Calculated properties

Q: What does DFT (PBEsol) give for the (001) surface of TiTaB3 (Cmcm) (9.2 Å film)?
A: The surface energy per unit area is 4.05 J/m².

Task: estimate the r2SCAN+rVV10 result for the (100) surface of Pt8PdCu2 (C2/m) (13.4 Å film).
Answer: surface energy per unit area 2.41 J/m²

Q: What does TASK give for AgC₂K(110) (#123) (12.0 Å thick layer)?
A: The ionization potential (IP) is 5.11 eV.

Task: estimate the r2SCAN+SOC result for neutral H in an interstitial position in AlCuNb (#107) (supercell size: 27 atoms, reference: pure elements).
Answer: formation energy E_f 0.03 eV

Q: What does vdW-DF-cx give for MgZrPdZn (F-43m) (remark: doubtful: it includes the strain energy of another functional's geometry)?
A: The ΔHf is -0.49 eV atom⁻¹.

Task: estimate the SevenNet-0 (machine-learned potential) result for BaFeP₂Rh (#119).
Answer: second-order elastic constant C44 18.86 GPa, ν (Hill average) 0.335, longitudinal sound speed in the polycrystalline material 3.997 km/s, aggregate shear-wave velocity VS 1.992 km/s and elastic Debye temperature θD 247.5 K

Q: What does DFT (r2SCAN) give for a C atom occupying a N lattice site (next to 4 In) in AlIn₂NP₂ (#1) (site fraction 1/4)?
A: The substitutional energy is 2.17 eV.

Q: What does DFT (r2SCAN) give for a (11-20) film of FrCrSe2 (about 8 Å thick (on the ordered crystal's own axes), with Na for the outermost Fr)?
A: The magnetic moment is 0.75 μ_B/atom.